1. low-density a-InGaZnO4 (ρ = 5.53 g/cm³), Zn atom (with a share of the trapped electrons; neighbours O at 2.00, 2.07 and 2.21 Å; nearest metal Zn at 2.49 Å; 4.1 Å from the defect) at interstitial H (charge -1; as a hydroxyl; nearest metals Ga at 2.4 Å, Zn at 2.5 Å, Zn at 2.5 Å, Zn at 2.9 Å and Ga at 3.1 Å): r2SCAN meta-GGA (remark: not checked against measurements; a learned potential made the glass; it may ionize in a larger cell; metals trap two of the electrons, and in HSE06 such forms are almost never as stable as charge +1; includes a lasting rearrangement of the glass; without the cell's charged background, about 0.2 eV higher per unit of positive charge; with the core hole its sign may differ) initial-state chemical shift of the Zn 1s binding energy from its mean in the defect-free film 0.68 eV, initial-state contribution to the Zn 1s binding energy shift, referenced to the same atom with no defect present 0.60 eV